DFT results

formula & symmetry & theory & result \\
\hline
PuTa$_{2}$O$_{7}$ & C2/m & r2SCAN+U & nearest neighbours (Ta–O) 1.92 Å; nearest neighbours (Pu–O) 2.32 Å \\
CeFeCl$_{6}$ & C2/m & r2SCAN+U+rVV10 & nearest neighbours (Fe–Cl) 2.46 Å; nearest neighbours (Ce–Cl) 2.63 Å \\
Ca$_{2}$ScIr$_{4}$Ge$_{3}$ & P$\bar{4}$m2 & r²SCAN & nearest neighbours (Ir–Ge) 2.47 Å; nearest neighbours (Sc–Ir) 2.61 Å; nearest neighbours (Ca–Ge) 3.15 Å \\
KHC$_{4}$O$_{4}$F$_{2}$ & Pbcm & r2SCAN+rVV10 & nearest neighbours (H–O) 1.19 Å; nearest neighbours (C–O) 1.23 Å; nearest neighbours (C–F) 1.34 Å; nearest neighbours (K–O) 2.79 Å \\
AuLa6Te5 & C2/m & r2SCAN+rVV10 & nearest neighbours (La–Au) 3.07 Å; nearest neighbours (La–Te) 3.22 Å \\
Ti2RhSi2 & C2/m & r²SCAN & nearest neighbours (Rh–Si) 2.30 Å; nearest neighbours (Ti–Si) 2.59 Å \\
YbCo6Ge6 & P6/mmm & r²SCAN & nearest neighbours (Co–Ge) 2.44 Å; nearest neighbours (Ge–Ge) 2.44 Å; nearest neighbours (Yb–Ge) 2.70 Å \\
WRh & Pmma & r²SCAN & nearest neighbours (W–Rh) 2.71 Å \\
C$_{19}$H$_{17}$N & P2$_{1}$ & r2SCAN+rVV10 & nearest neighbours (C–H) 1.08 Å; nearest neighbours (C–N) 1.27 Å; nearest neighbours (C–C) 1.37 Å \\
La$_{3}$Pt$_{2}$AuIn$_{3}$ & P$\bar{6}$2m & r²SCAN & nearest neighbours (Au–In) 2.87 Å; nearest neighbours (Pt–In) 2.97 Å; nearest neighbours (La–Pt) 3.13 Å \\
MgFe$_{4}$P$_{12}$O$_{36}$ & P1 & r2SCAN+U & nearest neighbours (P–O) 1.47 Å; nearest neighbours (Fe–O) 1.98 Å; nearest neighbours (Mg–O) 2.06 Å \\
Ba$_{3}$InAl$_{2}$O$_{8}$ & C2/m & r²SCAN & nearest neighbours (Al–O) 1.75 Å; nearest neighbours (In–O) 2.15 Å; nearest neighbours (Ba–O) 2.55 Å \\
RaRuTeO$_{6}$ & P312 & r²SCAN & nearest neighbours (Te–O) 1.95 Å; nearest neighbours (Ru–O) 2.00 Å; nearest neighbours (Ra–O) 2.78 Å \\
SeBrCl$_{3}$ & Cc & r2SCAN+rVV10 & nearest neighbours (Se–Cl) 2.20 Å; nearest neighbours (Se–Br) 2.35 Å \\
Y(SeO$_{3}$)$_{2}$ & P2$_{1}$/c & r²SCAN & nearest neighbours (Se–O) 1.66 Å; nearest neighbours (Y–O) 2.30 Å \\
Sr$_{4}$InSn$_{3}$ & Pmm2 & r²SCAN & nearest neighbours (In–Sn) 2.96 Å; nearest neighbours (Sn–Sn) 2.96 Å; nearest neighbours (Sr–Sn) 3.47 Å; nearest neighbours (Sr–In) 3.49 Å \\
Na$_{3}$Nd$_{2}$TmTe$_{6}$ & C2/m & r2SCAN+rVV10 & nearest neighbours (Tm–Te) 3.06 Å; nearest neighbours (Nd–Te) 3.16 Å; nearest neighbours (Na–Te) 3.19 Å \\
Pb$_{2}$CuO$_{2}$BrCl & Cm & r2SCAN+rVV10 & nearest neighbours (Cu–O) 1.88 Å; nearest neighbours (Pb–O) 2.33 Å; nearest neighbours (Cu–Cl) 2.61 Å; nearest neighbours (Cu–Br) 2.77 Å \\
Ba(ClO$_{4}$)$_{2}$·3H$_{2}$O & P6$_{3}$/m & r²SCAN & nearest neighbours (H–O) 0.97 Å; nearest neighbours (Cl–O) 1.44 Å; nearest neighbours (Ba–O) 2.91 Å \\
CuAu$_{2}$F$_{8}$ & P2$_{1}$/c & r2SCAN+U & nearest neighbours (Au–F) 1.90 Å; nearest neighbours (Cu–F) 1.92 Å \\
Hf$_{4}$VIn$_{3}$ & P4/mmm & r²SCAN & nearest neighbours (Hf–V) 2.85 Å; nearest neighbours (Hf–In) 3.10 Å \\
SnO2 & Pnma & r²SCAN & nearest neighbours (Sn–O) 2.05 Å \\
Ti$_{2}$RhAl$_{3}$ & P6$_{3}$/mmc & r²SCAN & nearest neighbours (Rh–Al) 2.51 Å; nearest neighbours (Ti–Al) 2.93 Å \\
Fr$_{3}$NaBr$_{4}$ & Cmmm & r2SCAN+rVV10 & nearest neighbours (Na–Br) 3.07 Å; nearest neighbours (Fr–Br) 3.54 Å \\
Na$_{2}$CaCoF$_{6}$ & P2$_{1}$/c & r2SCAN+U & nearest neighbours (Co–F) 2.03 Å; nearest neighbours (Ca–F) 2.22 Å; nearest neighbours (Na–F) 2.28 Å \\
C$_{16}$H$_{18}$Cl$_{2}$N$_{4}$ & P$\bar{1}$ & r2SCAN+rVV10 & nearest neighbours (C–H) 1.08 Å; nearest neighbours (C–N) 1.32 Å; nearest neighbours (C–C) 1.39 Å; nearest neighbours (C–Cl) 1.74 Å \\
C5H5NS & P21/c & r2SCAN+rVV10 & nearest neighbours (H–N) 1.05 Å; nearest neighbours (C–H) 1.08 Å; nearest neighbours (C–C) 1.37 Å; nearest neighbours (C–S) 1.71 Å \\
RbAgPu$_{2}$Te$_{4}$ & Cmcm & r2SCAN+rVV10 & nearest neighbours (Ag–Te) 2.77 Å; nearest neighbours (Pu–Te) 3.13 Å; nearest neighbours (Rb–Te) 3.52 Å \\
NiAu$_{5}$ & Cmmm & r²SCAN & nearest neighbours (Ni–Au) 2.78 Å; nearest neighbours (Au–Au) 2.80 Å \\
Cs$_{2}$KInH$_{6}$ & Fm$\bar{3}$m & r²SCAN & nearest neighbours (In–H) 1.96 Å; nearest neighbours (K–H) 2.62 Å; nearest neighbours (Cs–H) 3.26 Å \\
HgBrF$_{5}$ & C2/c & r2SCAN+rVV10 & nearest neighbours (Br–F) 1.89 Å; nearest neighbours (Hg–F) 2.12 Å \\
La$_{2}$Zn$_{2}$InGa & P3m1 & r²SCAN & nearest neighbours (Zn–Ga) 2.75 Å; nearest neighbours (Zn–In) 2.75 Å; nearest neighbours (La–Zn) 3.14 Å; nearest neighbours (La–Ga) 3.15 Å \\